Compound; Functional; Remark; Migration barrier of the Mg_Mo–V_Mo complex in the [1-10] direction [eV]; Migration barrier of the Mg_Mo–V_Mo complex in the [22-1] direction [eV]; Magnesium interstitial or interstitialcy migration barrier in the [22-1] direction [eV]
Mg diffusion along the Σ = 9 (114)[1-10] symmetric tilt boundary in body-centered cubic Mo; RPBE; the same calculation in r2SCAN missed its lab check; 2.21; 2.51; 2.22